Calculated properties

wurtzite aluminum nitride (space group P6$_3$mc), Re dopant on an Al site, charge +3, spin 1/2, about Cs symmetry, nucleus: Al with 4 N at 1.84 to 2.06 Å, 3.12 Å from the atom with the most spin, mean of 2 alike
functional: PBEsol on HSE06 geometries
quadrupole coupling constant C$_Q$(²⁷Al): 16.5 MHz
local spin population from Voronoi analysis: 0.004 electrons

θ-alumina, complex of a N dopant on an O site and an Al vacancy, charge 0, spin 1, on the Al site with 4 O at a mean 1.77 Å and the O site with 3 Al at a mean 1.83 Å, about Cs symmetry, nucleus: Al with 4 O at 1.76 to 1.84 Å and 1 N at 2.30 Å, 2.3 Å from the atom with the most spin, mean of 2 alike
functional: PBEsol on HSE06 geometries
quadrupole coupling constant C$_Q$(²⁷Al): 6.29 MHz
local spin population from Voronoi analysis: 0.015 electrons

C (space group Fd-3m), Al on C's site next to Mg on C's site, charge 0, spin 1/2, about Cs symmetry, nucleus: Al with 6 C at 1.88 to 2.26 Å and 1 Mg at 2.16 Å, part of the defect, 1.93 Å from the atom with the most spin
functional: r2SCAN on HSE06 geometries
quadrupole coupling constant C$_Q$(²⁷Al): -7.27 MHz
local spin population from Voronoi analysis: 0.032 electrons